First-principles data

| Formula | Case | Theory | Remark | Phonon thermal conductivity at 300 K with mean free paths limited to 20 nm by boundary scattering [W/m-K] | Phonon thermal conductivity at 300 K with mean free paths limited to 100 nm by boundary scattering [W/m-K] | Phonon thermal conductivity at 300 K with mean free paths limited to 1000 nm by boundary scattering [W/m-K] |
|---|---|---|---|---|---|---|
| β-SiC | substitutional barium on the carbon site (Ba(C)), defect charge +4, concentration 1e20 cm⁻³, carrier-phonon scattering not included | r2SCAN + T-matrix and Boltzmann transport | this method missed its lab check on dopants that give free carriers; the defect's scattering is probably a little low | 26.0 | 54.1 | 89.4 |